At the LDA+SOC level, selenium replacing chlorine (4-fold site) in MgH2OCl2 [Pnma] (12.5% Se-doped) (remark: doubtful: the moment doesn't fit the electron count, so bands are partly filled on this k-mesh) shows a net magnetic moment of the simulation cell (spin only) of 0.663 Bohr magnetons, a maximum local spin moment of 0.345 Bohr magnetons and a largest single-atom μ_orb (magnitude) of 0.058 Bohr magnetons.
At the r2SCAN level, a neutral Ga vacancy in GaAlSe3 [R3c] (30-atom cell, from the pure elements) (remark: doubtful) shows an energy of formation of 3.70 eV.
At the MS0 level, Na5InS4 [P2_1/m] shows a theoretical width of the largest electronic gap close to EF of 2.755 eV and a theoretical energy gap between occupied and unoccupied states of 2.755 eV.
At the LDA level, germanium replacing bismuth (8-fold site) in CuHf2Bi3 [P-4m2] (1 out of 12) shows an average DOS within approximately ±0.4 eV of the Fermi level of 0.611 states/eV per atom.
At the PBEsol level, In2AlSb3(010) surface [Pmmn] (t_film = 11.7 Å) (remark: doubtful) shows an average DOS within approximately ±0.2 eV of the Fermi level of 0.335 states/eV per atom.
At the HSE06 level, CaScSe2(110) surface [P4/mmm] (t_film = 8.4 Å) shows a theoretical band-gap energy of 0.00 eV.
According to PBEsol+DMFT, a neutral hydrogen interstitial defect in Ca2MnGe2 [C2/m] (30 atoms per supercell) has a highest long-lived on-site d-electron moment in the paramagnetic (PM) phase of 3.160 Bohr magnetons and a maximum instantaneous local moment of a d shell of 3.380 Bohr magnetons.
At the HSE06 level, hexagonal Y2O3 [P-3m1] shows a theoretical width of the largest electronic gap close to EF of 5.759 eV and a theoretical energy gap between occupied and unoccupied states of 5.759 eV. As measured, Y2O3 (cubic, Ia-3) has a band gap of 5.6 eV.
At the MS0 level, the (11-20) surface of Pb2STe [R3m] (12.8 Å film) (remark: doubtful: it includes the strain energy of another functional's geometry) shows an E_surf of 0.26 J/m^2.
At the HSE06 level, oxygen replacing nitrogen (next to 6 W) in V2W3C2N3 [P3m1] (1 out of 12) shows a ΔE_sub of 0.72 eV.
At the PBEsol level, nickel replacing copper (4-fold site) in Cu5ZnO8 [I-4m2] (1 out of 10) (remark: doubtful) shows an a-axis length of 5.818 Å, a cell parameter along the c axis of 8.223 Å, an average of the 4 shortest interatomic distances from the doping site of 1.842 Å and a relative variation of the volume per atom of -0.360 %.
At the PET-OMAD-S (machine-learned potential) level, a neutral vacant palladium site (site 3 of 4) in PtPd9Zn2 [P4/mmm] (48-site supercell, all Δμ = 0 relative to the elemental phases) shows an energy of formation of 1.25 eV.
According to r2SCAN, Sc4RuAg3(110) surface [P4/mmm] (t_film = 4.6 Å) has a work function Φ of 3.54 eV.
At the r2SCAN+D3(BJ) level, Ti3Se3S2Te [Cm] shows an average DOS within approximately ±0.4 eV of the Fermi level of 0.331 states/eV per atom and an energy relative to the composition-weighted average of Ti3S5Te and Ti3Se5Te in their P31m forms of -5.315 meV per atom.
At the BEEF-vdW level, σ-Ni2P2O7(010) surface (t_film = 14.7 Å) (remark: not the ground state) shows an ionization potential (IP) of 7.02 eV.
According to HSE06, a neutral platinum-on-aluminum antisite in CaPtAl [Pbcm] (24-site supercell, all Δμ = 0 relative to the elemental phases) (remark: doubtful: it includes the strain energy of another functional's geometry) has an energy of formation of 0.31 eV.
According to SCAN+rVV10, a neutral vacant barium site (site 1 of 2) in Ba3ScHf2O9 [P-3m1] (30-site supercell, all Δμ = 0 relative to the elemental phases) (remark: doubtful: it includes the strain energy of another functional's geometry) has an energy of formation of 10.47 eV.
At the r2SCAN level, Sc3CAs(100) surface [Cmcm] (t_film = 3.5 Å) shows an average DOS within approximately ±0.2 eV of the Fermi level of 1.043 states/eV per atom.
At the HSE06 level, Mo2Rh2Pt5(001) surface [C2/m] (t_film = 15.6 Å) shows an average DOS within approximately ±0.2 eV of the Fermi level of 0.818 states/eV per atom.
At the SevenNet-l3i5 (machine-learned potential) level, Ti3Nb2CN4 [C2/m] shows a VRH shear modulus G of 139.6 GPa, a VRH-averaged elastic modulus E of 358.8 GPa and a νH of 0.285.
At the r2SCAN-L level, Co3Si [I4/mmm] shows a magnetic moment per atom of 0.73 μ_B/atom.
At the optB88-vdW level, Li4Rh2AlGa [P-4m2] shows a cell volume per atom of 13.4 A^3/atom.
According to MS0, antimony replacing silicon in stannite-type Cu2HgSiTe4 (1 out of 5) has a theoretical width of the largest electronic gap close to EF of 0.337 eV and a theoretical energy gap between occupied and unoccupied states of 0.000 eV.
At the HISS level, IrCo(10-11) surface [P-3m1] (t_film = 6.6 Å) (remark: doubtful: it includes the strain energy of another functional's geometry) shows an E_surf of 2.74 J/m^2.